Computed values

FrK₂As (P6₃cm, hexagonal) | hybrid DFT (HSE06) | calculated Eg^dir: 0.40 eV
CeCoB₄ (I4/mmm, tetragonal) | DFT (r2SCAN) | bulk elastic modulus: 203 GPa
Ba₄Tc₃O₁₂ (R3̄m, rhombohedral) | DFT-PBEsol | density ρ: 6.83 g/cm³ | ΔE vs. competing phases: -5 meV/atom | Fermi-level density of states: 0.44 per eV per atom
B5O3N3 (Pmmn) | DFT (r2SCAN) | total magnetic moment per atom: 0.0 Bohr magnetons per atom
Al(OH)F₂ (I4₁/amd, tetragonal) | hybrid DFT (HSE06) | E_form: -2.8 eV atom⁻¹
CuMnF₄ (P2₁/c, monoclinic) | DFT (r2SCAN) | mean atomic volume: 12 Å^3/atom
Fe₂CoNi (P4/mmm, tetragonal) | DFT (r2SCAN) | calculated band gap: 0.0 eV
Mn₃HTe₂Br (P222₁, orthorhombic) | r2SCAN+rVV10 | calculated band gap: 0.1 eV